[r²SCAN] Os2MnAl (Fm-3m): imaginary part of the interband dielectric function at 0.5 eV = 25, imaginary part of the interband dielectric function at 0.75 eV = 25, imaginary part of the interband dielectric function at 1 eV = 29, imaginary part of the interband dielectric function at 1.25 eV = 35, imaginary part of the interband dielectric function at 1.5 eV = 30, imaginary part of the interband dielectric function at 2 eV = 30
[r²SCAN] Ba2 Ga5 Zn1 (Cmcm): imaginary part of the interband dielectric function at 0.5 eV = 29, imaginary part of the interband dielectric function at 0.75 eV = 26, imaginary part of the interband dielectric function at 1 eV = 26, imaginary part of the interband dielectric function at 1.25 eV = 26, imaginary part of the interband dielectric function at 1.5 eV = 28, imaginary part of the interband dielectric function at 2 eV = 21
[r²SCAN] Pt1 Rh1 Sc1 Y1 (P4mm): imaginary part of the interband dielectric function at 3 eV = 6.6, imaginary part of the interband dielectric function at 5 eV = 12
[r²SCAN] Ca2Zn5Ga (Cmcm): imaginary part of the interband dielectric function at 3 eV = 8.1, imaginary part of the interband dielectric function at 5 eV = 4.7